Formula & System & Functional & Remark & Vibrational frequency in the harmonic approximation [cm^-1] \\
\hline
monoclinic hafnia & C$_{O}$-Zr$_{Hf}$ associate, charge +3, at a 3-fold site of O, C1 symmetry, local vibrational mode: the highest of 2 & RPBE at r2SCAN's lattice & its lab check passed, but had no case like this & 1014 \\